| Crystal | Space group | Case | Functional | Remark | Result |
|---|---|---|---|---|---|
| reaction of the HF2⁻ anion with Si(GeH3)(SiH3)(OH)–GeH3 (model compound for SiGe) that cleaves the Si–Ge linkage in water | - | with 3 extra explicit water molecules and 1 M etchant, via an associative route | LC-ωPBE-D3(BJ)/SMD//B3LYP-D4 | this method missed its lab check; ωB97M-V's barriers for Ge and SiGe are far above those from measured etch rates | largest free energy barrier at 25 °C measured from the reactants or any preceding minimum 81.8 kJ/mol; log10 of the Eyring rate constant per bond (s⁻¹) at 25 °C and 1 M etchant -1.5 |
| C-type Y2O3 | - | O vacancy paired with a N atom occupying an O lattice site, charge +2, spin 1/2, about C1 symmetry, nucleus: Y with 4 O at 2.16 to 2.24 Å and 1 N at 2.21 Å, 2.21 Å from the atom with the most spin | DD-PBE0 on HSE06 geometries | - | N↑ − N↓ in the atom's Voronoi cell 0.026 electrons |
| a-Ga-Zn-O (cation ratio Ga:Zn = 1:2) | - | O atom (neighbours Zn at 1.91 Å (which has 4 O), Zn at 1.91 Å (4 O), Zn at 1.95 Å (4 O)), quenched structure 4, no defects | LAK ΔSCF on r2SCAN geometries | not checked against measurements; a learned potential made the glass | O 1s XPS binding energy shift vs. the mean over O atoms in the defect-free film -0.83 eV |
| gaseous AlCpMe2 | - | name: (cyclopentadienyl)dimethylaluminium | binary-encounter-Bethe (BEB) theory on G0W0 levels//ωB97X-D3(BJ) | not checked against measurements | total electron ionization cross section at 70 eV 21.9 Å²; total electron ionization cross section at 100 eV 21.0 Å²; total electron ionization cross section at 200 eV 16.2 Å²; total electron ionization cross section at 500 eV 9.31 Å²; total electron ionization cross section at 1000 eV 5.59 Å² |
| the aqueous cleavage of the Si-O bond of SiF3-OSi(CH3)3 (a cluster model of a silylated oxide or low-k film) by water | - | 3 further explicit waters, in pure water, associative path | r2SCAN-D4/SMD//B3LYP-D4 | this method missed its lab check; in ωB97M-V/SMD it lies below a neighboring minimum, so is no barrier from that side | ΔG‡(TS2, H transfer) measured from the separated reactants at 25 °C 13.7 kJ/mol |
| unsaturated bond on a Ga atom bonded to three N atoms, close to the interface of HfO2 on GaN(0001) | - | 0.7 Å into the GaN from interface 1, the Ga face, (0001), of GaN against HfO2, total charge 0, reaction: Ga-H + H2O → Ga-OH + H2 | HISS | one path at one site in one model; not checked against measurements | forward energy barrier 1.47 eV; reverse barrier 1.49 eV; energy of the final state relative to the initial state -0.02 eV |
| the reaction CH3CH2CH2* → CH3CH2CH* + H* on Al-terminated D023-ZrAl3(110) | - | - | harmonic transition-state theory on rev-vdW-DF2 | this method missed its lab check on barriers | log10(k_1/s⁻¹), forward step, T = 200 °C 0.6; log10(k_1/s⁻¹), forward step, T = 300 °C 2.7; log10(k_1/s⁻¹), forward step, T = 400 °C 4.2; log10 of the reverse rate coefficient in s⁻¹ per surface site at 300 °C, for unit coverages of the reacting species 0.9 |
| monoclinic HfO2 | P21/c | N on O's site next to Sr on Hf's site, in its lowest form at each charge | DD-r2SCAN | not checked against measurements | relaxation volume of the defect with charge +3, electron chemical potential at the VBM 12.9 Å³; V_rel (q = +3, E_F = CBM) 16.7 Å³; change in formation energy per unit tensile biaxial strain in the (001) plane for charge state +3 with the Fermi level at the valence band maximum -250 meV/%; strain sensitivity of the charged-state formation energy at the VBM, q = +3, uniaxial tensile stress along [100], signed per unit tensile strain -38 meV/% |
| TiB2 | P6/mmm | cleavage on the (11-20) plane, AlB2-type structure, cut between atomic planes 1.51 Å apart, with Ti and B outermost on both sides | PBEsol on rescaled r2SCAN geometries | not checked against measurements | work of cleavage into two relaxed (1×1) surfaces 8.92 J/m2; sum of the unrelaxed surface energies of the two cleavage faces (γ_1 + γ_2) 9.01 J/m2; maximum traction under rigid separation (estimated at the r2SCAN peak-traction opening) 70.7 GPa |
| a regular Ge-Ge bond with added 2 H near the interface of GeO2 on Ge(001) (model 2) | - | 0.0 Å into the Ge from interface 1 | HSE | one site in one model; the passivant doesn't stay bonded at the defect; the defect moves or rebonds away from this site | integrated spin density in charge state +1 1 μ_B; largest Hirshfeld atomic magnetic moment, on Ge, in charge state +1 0.44 μ_B |
| a-In-Zn-O (cation ratio In:Zn = 1:1) | - | O atom (bonded to 1 In and 3 Zn at 1.92 to 2.14 Å), quenched structure 7, no defects | HSE06 on r2SCAN geometries | such values missed their lab check; a learned potential made the glass | oxygen-17 quadrupolar coupling C_Q 2.29 MHz |
| MoSi2(10-11) surface reaction SiBr3Cl* → SiBr2Cl* + Br* (hexagonal crystal structure, Si-terminated slab) | - | - | optB88-vdW//rev-vdW-DF2 | not checked against measurements; the surface itself rearranges | ΔE_r (each adsorbed species calculated separately) -0.98 eV |
| ferroelectric LiTaO3 | - | Ga atom occupying a Ta lattice site | G₀W₀@r2SCAN + r2SCAN relaxation energies | the host's gap is unsure; the carriers probably lie mostly on the host's atoms; not converged with the cell's size; not checked against measurements | charge-state transition level (2+/3+) referenced to the VBM 0.68 eV |
| hydroxylated rutile SnO2(110), with 4.7 terminal OH and 4.7 bridging OH per nm² | - | ordered monolayer of the silanetriol C12H28O3Si (O-H* + R-Si(OH)3 → O-Si(OH)2R* + H2O, R = dodecyl), Γ = 3.11 molecules nm⁻², 2/cell | rev-vdW-DF2 | this kind of calculation missed its lab check; sensitive to the slab's thickness; such tilts were far too large; the silanes aren't cross-linked | average cant angle of the tails, measured from the surface normal 56 ° |
| a-SiO2 surface at a coverage of 4.1 F nm⁻² | - | etch step (*O)SiF3 + HF(g) + H2O(g) → *OH + H2O(g) + SiF4(g) (HF breaking the last Si-O back bond, with H2O as the proton's relay; once the site has reacted with 1 HF), reacting Si initially has nearest neighbors F at 1.56, 1.57 and 1.57 Å and O at 1.61 Å and loses its bond to the one at 1.61 Å, 1.45 nm² cell | HSE06-D3(BJ)//r2SCAN+rVV10 with a ωB97M-V cluster correction | r2SCAN+rVV10 missed its lab check on barriers; one patch of a glass that a learned potential made; one site of one small amorphous model; the saddle may be that of another motion; the surface is metastable, as it has a lower form | ΔE‡ relative to the adsorbed reactants 0.54 eV; transition-state energy relative to the separated reactants -0.33 eV; backward activation energy E_a,b (adsorbed products as reference) 0.81 eV; overall activation barrier including desorption (largest uphill energy difference from any state to a later one) 0.95 eV |
| monoclinic ZrO2 | - | Si atom occupying a Zr lattice site paired with a Si atom occupying a Zr lattice site, charge -1, spin 1/2, about C1 symmetry, nucleus: Zr with 7 O at 2.03 to 2.31 Å, 5.79 Å from the atom with the most spin | DD-PBE0 on HSE06 geometries | this charge is never the stable one | N↑ − N↓ in the atom's Voronoi cell 0.012 electrons |
| In-Ga-Zn oxide (amorphous, 2:3:1 metal atomic ratio) | - | In atom (bonded to 6 O; 3.96 Å from the defect) at an O vacancy (charge +2; the missing O was bonded to 2 In and 2 Ga; nearest metals Ga at 2.4 Å, In at 2.5 Å, Ga at 2.6 Å, In at 2.9 Å and In at 3.6 Å) | LAK on r2SCAN geometries | such values missed their lab check, which had only other elements; a learned potential made the glass | ¹¹⁵In NMR quadrupolar coupling parameter C_Q 236 MHz |
| polar o-phase (Pca21) Hf0.5Zr0.5O2(001) with RuAl(110) top and bottom contacts shorted together | - | 8 ML (cation planes), ordered, CsCl-type RuAl strained in-plane to the film, sharp interfaces, single domain, cubic-fluorite reference for P, 1/2 extra H per terminal cation at the top interface, P away from the top interface | TASK on r2SCAN+rVV10 geometries | not checked against measurements | change in electron barrier height at the top interface relative to the stoichiometric interface -0.18 eV |
| non-crystalline Ta54Al36N10 | - | quenched from the melt, no thermal motion | PBEsol + Kubo-Greenwood | the same calculation in r2SCAN missed its lab check on glasses; a learned potential made the glass | residual dc resistivity 193 micro-ohm cm |
| In-Ga-Zn oxide (amorphous, 2:1:3 metal atomic ratio) | - | O atom (bonded to 1 In and 3 Zn; 2.78 Å from the defect) at interstitial H (charge -1; as a hydroxyl; nearest metals Zn at 2.3 Å, Zn at 2.4 Å, Ga at 2.7 Å, Zn at 2.9 Å and Ga at 3.0 Å) | r²SCAN | not checked against measurements; a learned potential made the glass; it may ionize in a larger cell; metals trap two of the electrons, and in HSE06 such forms are almost never as stable as charge +1; without the cell's charged background, about 0.2 eV higher per unit of positive charge; with the core hole its sign may differ | ΔE_B(O 1s, initial state) with respect to the pristine-film O average -0.20 eV; initial-state O 1s core-level binding energy shift relative to the same atom in the defect-free structure -0.25 eV |
| zinc-blende InP | F-43m | Be on In's site next to P on In's site, charge -1, Cs symmetry, local vibrational mode: the 7th highest of 13 found about its light atoms, mostly of atoms other than the defect's Be and P, in a phonon gap | r²SCAN | further local modes may be missing; the cell may be too small | fractional contribution to the mode's kinetic energy from one P neighbor 2.32 Å from the defect P (top contributor of 2 such neighbors) 0.34; E_kin(atom)/E_kin(mode) for P at 2.32 Å from the defect P (smaller ratio of 2 such atoms) 0.26; fraction of the mode's kinetic energy on a P atom 2.24 Å from the defect's Be atom 0.21; fraction of the mode's kinetic energy on a P atom 2.26 Å from the defect's Be atom 0.02 |
| bare Ir(111) | - | band of the rock of CH3 bonded to N (the highest in wavenumber of 3 such; one mode per cell) at the reacting site before the step NMe2* + H* → HNMe2 (earlier: HNMe2 dissociates at a bond to H), 1.0 nm² cell | r2SCAN+rVV10 | - | contribution of the assigned motion to the band 71 % |
| the gas-phase dissociative ionization e⁻ + CoCp(SMe2) → Co(SMe2) + Cp⁺ + 2 e⁻ | - | - | B2GP-PLYP-D3(BJ)//ωB97X-D3(BJ) | not checked against measurements; a ground state's spin is unsure | minimum energy thermochemically required for the reaction at 0 K 12.42 eV |
| aqueous cleavage of the Si-C bond of Si(OH)F2-CH2SiH3 (a cluster model of SiC or SiCO) by F⁻ with NH4⁺ | - | associative mechanism, 3 additional explicit waters, preformed etchant complex at 1 mol/L | r2SCAN-D4/SMD//B3LYP-D4 | this method missed its lab check | free energy of the pre-reaction complex with respect to the isolated reactants at 25 °C 8.1 kJ/mol; ΔG_TS1 relative to the sum of the isolated reactants (Si–F bond making, T = 25 °C) 18.3 kJ/mol; Gibbs energy of the addition intermediate at 25 °C measured from the isolated reactants 4.8 kJ/mol; ΔG of TS2 relative to the separated reactants (Si–O formation, Si–C cleavage and H transfer, 25 °C) 121.8 kJ/mol; Gibbs free energy of the product complex relative to the separated reactants at 25 °C -94.5 kJ/mol |